[DFT-r2SCAN] W3Cr2 (P4/mmm), (110) surface, 8.6 Å film: surface energy per unit area = 3.49 J/m²
[PBEsol+D3(BJ)] Cd3ZnSeTe3 (Pmm2), Cd-site Sb (Sb(Cd)) (next to 1 Se and 3 Te), substituted fraction x = 1/12 (remark: doubtful: it includes the strain energy of another functional's geometry): substitutional energy = 2.34 eV
[DFT-PBEsol] CuI2O6 (P21), N substituting for O (site 3 of 6), 1 in 24: calculated widest band gap in the vicinity of the Fermi level = 1.219 eV, calculated gap between the highest occupied and lowest unoccupied levels = 0.296 eV
[DFT-PBEsol] (001) K2Ag2GeSe4 surface (Fddd), t_film = 10.7 Å: surface energy per unit area = 0.20 J/m²
[PET-OMAD-S (machine-learned potential)] Ag7Zn2Ga2 (Imm2) (remark: doubtful: it relaxed to a cell whose proportions differ from the given one's by over 8%): lowest zone-center optical phonon frequency (negative if imaginary) = 15.83 cm-1
[DFT-r2SCAN] Cu2Ni3Ge2 (R-3m): a-axis length = 3.963 Å, lattice parameter c = 18.67 Å, crystal density = 8.796 g/cc, average nearest-neighbour interatomic distance = 2.392 Å, minimum interatomic distance = 2.293 Å
[MS2] cubic CdSe (F-43m), Cd-site In (In(Cd)), substituted fraction x = 1/16 (remark: doubtful: the moment doesn't fit the electron count, so bands are partly filled on this k-mesh): total spin moment per cell = 0.750 Bohr magnetons, maximum local spin moment = 0.172 Bohr magnetons
[DFT (LDA)] (10-10) Y6Ga2Al surface (P-62m), t_film = 20.2 Å (remark: doubtful: it includes the strain energy of another functional's geometry): surface energy per unit area = 1.12 J/m²
[DFT-r2SCAN] Ti7NbMo2Ni2 (I4mm): atomic volume = 15.4 Å³ per atom
[DFT (LDA)] (100) ZrMoO4 surface (Cmmm), t_film = 13.4 Å (remark: doubtful: a missing or small moment may come from starting with too little spin, or none): density of states within about 0.2 eV of the Fermi energy = 0.811 states/eV per atom, maximum local spin moment = 0.000 Bohr magnetons
[DFT-HSE06] Sc6InAlN8 (P-42m), neutral Sc vacancy defect (Vac(Sc)) (site 2 of 3), 32-atom supercell, referenced to the pure elements (remark: doubtful: it includes the strain energy of another functional's geometry): E_form = 9.92 eV
[DFT (LDA)] (110) Ti3SiO surface (Cmcm), t_film = 11.9 Å: density of states within about 0.2 eV of the Fermi energy = 0.672 states/eV per atom